{"formula": "TiF3", "case": "sheet", "xc": "DFT-r2SCAN", "ionization potential [eV]": 5.25}
{"formula": "ordered W0.5Mo0.5Se2", "case": "two-dimensional (2D) nanosheet, εxx = +2.25%, other strain components zero, x ∥ shortest lattice vector", "xc": "DFT-HSE06", "ionization potential [eV]": 5.67}
{"formula": "BiSbSeTe2", "case": "two-dimensional (2D) nanosheet", "xc": "optB86b-vdW", "remark": "doubtful", "ionization potential [eV]": 5.36}
{"formula": "GeSb2STe3", "case": "two-dimensional (2D) nanosheet, -3% in-plane uniaxial strain perpendicular to the shortest lattice vector", "xc": "HSE03", "remark": "doubtful", "ionization potential [eV]": 5.08}
{"formula": "Ge2S3Se", "case": "sheet", "xc": "revTPSS", "remark": "doubtful", "ionization potential [eV]": 5.95}
{"formula": "PbO", "case": "sheet, +1.2% uniaxial strain in its plane, at right angles to a shortest lattice vector", "xc": "DFT-PBE", "ionization potential [eV]": 4.69}
{"formula": "BaSb2Te4", "case": "two-dimensional (2D) nanosheet, at the lattice parameters of PbSb2Te4", "xc": "vdW-DF", "ionization potential [eV]": 5.42}
{"formula": "ordered AlSe0.5S0.5", "case": "two-dimensional (2D) nanosheet", "xc": "DFT-PBEsol", "ionization potential [eV]": 6.06}
{"formula": "GeYSbSe4", "case": "two-dimensional (2D) nanosheet", "xc": "DFT-PBEsol", "ionization potential [eV]": 5.84}
{"formula": "MoO2Br2", "case": "two-dimensional (2D) nanosheet, biaxially strained in plane by +0.5%", "xc": "HSE06@PBE", "ionization potential [eV]": 7.74}
{"formula": "InTe", "case": "two-dimensional (2D) nanosheet", "xc": "DFT-PBE", "ionization potential [eV]": 5.06}
{"formula": "PtZrTiS6", "case": "sheet", "xc": "DFT-HSE06", "ionization potential [eV]": 6.64}
{"formula": "BiSb3Te6", "case": "two-dimensional (2D) nanosheet", "xc": "BLYP", "ionization potential [eV]": 4.70}
{"formula": "ordered Hf0.4Zr0.6S2", "case": "two-dimensional (2D) nanosheet", "xc": "HSE06@PBE", "ionization potential [eV]": 7.00}
{"formula": "HfSnSeS3", "case": "two-dimensional (2D) nanosheet, +1.6% in-plane uniaxial strain perpendicular to the shortest lattice vector", "xc": "DFT-HSE06", "ionization potential [eV]": 7.02}
{"formula": "ordered W0.5Mo0.5O3", "case": "two-dimensional (2D) nanosheet, biaxially strained in plane by +4.5%", "xc": "DFT-PBE", "remark": "doubtful", "ionization potential [eV]": 9.02}
{"formula": "Ga2BiSb3Te9", "case": "sheet", "xc": "DFT-HSE06", "remark": "doubtful: the step to a band edge, which was taken from another method's bands, may not hold here", "ionization potential [eV]": 5.26}
{"formula": "InS", "case": "two-dimensional (2D) nanosheet, biaxially strained in plane by +1%", "xc": "PW91", "ionization potential [eV]": 5.77}
{"formula": "GaSe", "case": "two-dimensional (2D) nanosheet", "xc": "PW91", "ionization potential [eV]": 5.87}
{"formula": "Cd2ZnCl6", "case": "sheet, +3.6% biaxial strain in its plane", "xc": "DFT-HSE06", "ionization potential [eV]": 8.84}
{"formula": "GeSSe", "case": "two-dimensional (2D) nanosheet, at the lattice parameters of HfSSe", "xc": "vdW-DF-C09", "remark": "doubtful", "ionization potential [eV]": 6.19}
{"formula": "ordered InSe0.5S0.5", "case": "two-dimensional (2D) nanosheet", "xc": "DFT-PBE", "remark": "doubtful", "ionization potential [eV]": 6.39}
{"formula": "Pb2SSe", "case": "sheet, +2% uniaxial strain in its plane, at right angles to a shortest lattice vector, other dimensions held", "xc": "DFT-PBEsol", "remark": "doubtful", "ionization potential [eV]": 4.38}
{"formula": "MgSnS2", "case": "sheet, +1% uniaxial strain along a shortest lattice vector", "xc": "DFT (LDA)", "remark": "doubtful", "ionization potential [eV]": 6.16}